1. amorphous HfO2 film surface with an areal OH density of 6.7/nm², reaction CoCp(CO)2 → Co(CO)2* + C5H5* (CoCp(CO)2 = dicarbonyl(cyclopentadienyl)cobalt), 1.19 nm² supercell, gas pressure 10 Pa: transition-state theory on HSE06-D3(BJ)//r2SCAN+rVV10 (remark: r2SCAN+rVV10 missed its lab check on sticking probabilities; a lower path may exist; one patch of a glass that a learned potential made; the product can fall back, so it assumes a further step that takes 1 s; the saddle may be that of another motion; with estimated vibrations) log10 of the site-normalized net reaction rate in s⁻¹ at 150 °C, with competing channels neglected -16.7, log10 of the site-normalized net reaction rate in s⁻¹ at 250 °C, with competing channels neglected -16.1, log10 of the site-normalized net reaction rate in s⁻¹ at 350 °C, with competing channels neglected -15.7, log10 of the site-normalized net reaction rate in s⁻¹ at 450 °C, with competing channels neglected -15.4
2. amorphous SiO2 film surface with an areal OH density of 4.1/nm², reaction O-[C4H12NSi]* + Mo(NMe2)4 → O-Mo(NMe2)3* + [C4H12NSi]NMe2 (Mo(NMe2)4 = tetrakis(dimethylamido)molybdenum) at a full inhibitor layer of bis(dimethylamino)dimethylsilane (bound by SiMe2(NMe2)2 + H* → SiC4H12N* + C2H7N; 2.1 per nm²), 1.45 nm² supercell: ωB97M-V//r2SCAN+rVV10 (remark: not checked against measurements; one patch of a glass that a learned potential made; the slab has a lower form) energy of the separated products relative to the separated reactants 0.31 eV
3. H-terminated Ru(0001) with one H atom in every fcc hollow, reaction Ru(tmm)(CO)3 → Ru(CO)3* + tmm* (Ru(tmm)(CO)3 = tricarbonyl(trimethylenemethane)ruthenium), 1.01 nm² supercell, gas pressure 10 Pa: transition-state theory on optB88-vdW//r2SCAN+rVV10 (remark: r2SCAN+rVV10 missed its lab check on sticking probabilities; another reaction may be faster; the saddle may be that of another motion; with estimated vibrations) log10(k/s⁻¹) from the adsorbed state at 250 °C -3.8
4. clean molybdenum (110) surface, reaction CoCp(CO)2 → C7H4CoO2* + H* (by C-H scission; CoCp(CO)2 = dicarbonyl(cyclopentadienyl)cobalt), 1.12 nm² supercell: rev-vdW-DF2//r2SCAN+rVV10 (remark: r2SCAN+rVV10 missed its lab check on barriers; a structure isn't fully relaxed; the adsorbed molecule has a nearly broken bond) E_a from the adsorbed state 0.77 eV
5. bare W(110), HfCl4 adsorbed on a full inhibitor layer of CF3C2H4SH (bound by CF3C2H4SH → C3H4SF3* + ½ H2; 6.1 per nm²), less one molecule per cell,, 1.48 nm² cell, gas at 10 Pa: transition-state theory on optB88-vdW//r2SCAN+rVV10 (remark: not checked against measurements; the reference layer relaxed to a lower form; with estimated vibrations) log10(equilibrium coverage) of the molecularly adsorbed species at 250 °C, as a fraction of sites and with reactions neglected -8.5
6. TiN(111) surface with 1 ML of NH at the lattice positions of the next N layer, tetrakis(tert-butoxo)hafnium adsorbed, 1.47 nm² supercell: r2SCAN+rVV10 (remark: not checked against measurements) E_ads of the molecule (negative = bound) -1.06 eV
7. bare Cu(111), reaction [C4H9S]* + CoCp(CO)2 → [C4H9S]Co(C5H5)(CO)* + CO (CoCp(CO)2 = dicarbonyl(cyclopentadienyl)cobalt) at a full inhibitor layer of butanethiol (bound by BuSH → C4H9S* + ½ H2; 6.1 per nm²), less one molecule per cell,, 1.48 nm² cell: optB88-vdW//r2SCAN+rVV10 (remark: not checked against measurements; the top may be a constrained point on the way into the layer) E_TS relative to the separated reactants 1.57 eV, E_a from the adsorbed state 2.22 eV
8. amorphous Al2O3 film surface with an areal OH density of 7.2/nm², bis(acetylacetonato)dioxomolybdenum adsorbed on a full inhibitor layer of acetylacetone (enol) (bound by Hacac + OH* → C5H7O2* + H2O; 3.6 per nm²), 1.11 nm² supercell: r2SCAN+rVV10 (remark: crowded by its periodic images; one patch of a glass that a learned potential made; the slab has a lower form) minimum O(molecule)–H(inhibitor) distance 2.34 angstrom, height of the precursor Mo atom above the topmost heavy atom of the undisturbed layer 2.0 angstrom, net Bader charge on the adsorbed molecule -0.03 e
9. β-Si3N4(0001) with 6.0 Si-H/nm² and 6.0 NH/nm², tricarbonyl(trimethylenemethane)ruthenium adsorbed, 1.50 nm² supercell, gas pressure 10 Pa: transition-state theory on HSE06-D3(BJ)//r2SCAN+rVV10 (remark: not checked against measurements) log10(equilibrium coverage) of the molecularly adsorbed species at 250 °C, as a fraction of sites and with reactions neglected -7.8
10. Si(110) at 1 ML H coverage (one H on every top-layer Si), reaction Si-H* + GeCl4 → Si-GeCl3* + HCl, 1.25 nm² supercell, gas pressure 10 Pa: transition-state theory on optB88-vdW//r2SCAN+rVV10 (remark: r2SCAN+rVV10 missed its lab check on sticking probabilities; with estimated vibrations) log10(k/s⁻¹) from the adsorbed state at 250 °C -8.9